[LDA] CuLiNbZr [No. 25], (010) surface plane, 19.5 Å thick layer: work function φ = 3.69 eV
[r2SCAN+SOC] Re2C [P63/mmc]: N(E) within ~0.4 eV of EF = 0.250 states/eV per atom